DFT results

## α-cristobalite SiO2(101) with 4.9 single silanols per nm², surface O atom (bonded to Si, and to Zr of the adsorbate; 0.3 Å below the adsorbate-free surface's top heavy atom) beside the adsorbed product of the step O-Zr(NMe2)3* → O-ZrH(NMe2)2* + MeN=CH2 (earlier: Zr(NMe2)4 binds at O-H and loses NMe2 as HNMe2), coverage 0.61 per nm²
HSE06 ΔSCF on r²SCAN+rVV10 geometries results
remark: its lab check passed, but had no case like this; the product may have lower forms
BE(O 1s) relative to E_vac of the surface prior to adsorption (single-line experimental calibration): 536.39 eV
ΔBE(O 1s) vs. the substrate peak: -1.57 eV

## Zn-Nb codoped zincblende GaN with 25% and 12.5% of the cations replaced, respectively, zero stress, one Ga₃₀Zn₁₂Nb₆N₄₈ special quasirandom structure (SQS)
r²SCAN+rVV10 results
average volume per cation: 23.67 Å³